Calculated properties

Formula; Space group; System; Theory; Result
K2Se5; P212121; -; r2SCAN+rVV10; mean atomic volume 29.0 Å³/atom
BeBr2; P4_2/nmc; -; r2SCAN+rVV10; total magnetic moment per atom 0.00 μB/atom
Hf2Pt2InSb; I-42d; -; r2SCAN+rVV10; "shear modulus μ 70 GPa; Young modulus 181 GPa"
Ta5Nb4Ni28; C2/m; (20-1) surface, no spin; r2SCAN; WF 4.17 eV
HfGeTe4; P2_1/m; -; rev-vdW-DF2; ΔE_f -0.43 eV/atom
CuCoTe2; P-3m1; -; r2SCAN; mean atomic volume 19.4 Å³/atom
CsMnBi; P4/nmm; -; r2SCAN+rVV10; total magnetic moment per atom 0.00 μB/atom
CaPt3O6; Cmmm; temperature: 300; Boltzmann equation in r2SCAN; "average lattice thermal conductivity at 300 K from the Boltzmann transport equation with r2SCAN 42.63 W m⁻¹ K⁻¹; lattice thermal conductivity along the least conductive direction at 300 K (BTE, r2SCAN) 35.40 W m⁻¹ K⁻¹; lattice thermal conductivity anisotropy ratio κ_max/κ_min at 300 K (BTE, r2SCAN) 1.42; mean phonon Γ/ω at 300 K (r2SCAN BTE) 0.60 %; off-diagonal share of the lattice thermal conductivity at 300 K from r2SCAN Boltzmann transport 0.00 %"
Mg2ScS3; P-3m1; -; r2SCAN+rVV10; highest Γ-point phonon frequency without LO–TO splitting 385 cm⁻¹
ZrAt2; P6_3/mmc; temperature: 300; Boltzmann equation in r2SCAN+D4; "average lattice thermal conductivity at 300 K from the Boltzmann transport equation with r2SCAN 6.41 W m⁻¹ K⁻¹; lattice thermal conductivity along the least conductive direction at 300 K (BTE, r2SCAN) 0.77 W m⁻¹ K⁻¹; lattice thermal conductivity anisotropy ratio κ_max/κ_min at 300 K (BTE, r2SCAN) 11.99; mean phonon Γ/ω at 300 K (r2SCAN BTE) 1.25 %; off-diagonal share of the lattice thermal conductivity at 300 K from r2SCAN Boltzmann transport 0.32 %"
BaCa2Te3; P-3m1; -; r2SCAN; compression modulus 36 GPa
1T-LiTiS2; P-3m1; (01-11) surface; r2SCAN; WF 3.71 eV